Simulation summary

When thermal atomic layer deposition of Ru on Ru(10-15) from Ru(Me-amd)2(CO)$_2$ and H$_2$O, with the metal precursor dosed first (doses: 10 Pa for 2 s then 100 Pa for 10 s, with 5 s purges, Me-amd: N,N'-dimethylacetamidinate) is calculated with a mean-field microkinetic model on optB88-vdW//rev-vdW-DF2 (worse than guessing on published processes) (remark: this model missed its lab check; every site acts as a step edge in the model; the precursor already loosens a ligand as it lands; the model has no sink for the precursor's carbon, so any that stays limits growth; no growth of Ru, with solid C favoured; that may be false, as this functional puts deposition too far uphill; a gap in growth may be false, as a full layer can jam in the model), the net Ru deposition per ALD cycle at 100 °C is 0.00 atoms/nm².